We ran MACE-MPA-0 (machine-learned potential) on tetragonal BaPbNb2O6 (P4/mmm) and found that its formation enthalpy is -2.50 eV atom⁻¹. When cubic Li2Nd3Fe6 (Im-3m) is calculated with GGA-PBE, the formation enthalpy is 0.21 eV atom⁻¹. When orthorhombic Mn3Co4Ni (Amm2) is calculated with SevenNet-l3i5 (machine-learned potential), the formation enthalpy is -0.01 eV atom⁻¹. When monoclinic SnPtS2Se2 (P2/m) is calculated with r2SCAN+rVV10 (remark: doubtful: it includes the strain energy of another functional's geometry), the formation enthalpy is -0.52 eV atom⁻¹. We ran GGA-PBEsol on hexagonal Sr2Sc2CAs2 (P-6m2) and found that its formation enthalpy is -0.46 eV atom⁻¹. When rhombohedral AgLiTaNbO6 (R3) is calculated with MACE-MPA-0 (machine-learned potential), the formation enthalpy is -2.39 eV atom⁻¹. We ran r²SCAN on ScAl3O6 (R-3) and found that its formation enthalpy is -3.32 eV atom⁻¹. We ran LDA on TaSe2 (C2/m) (remark: doubtful: it includes the strain energy of another functional's geometry) and found that its formation enthalpy is -0.82 eV atom⁻¹.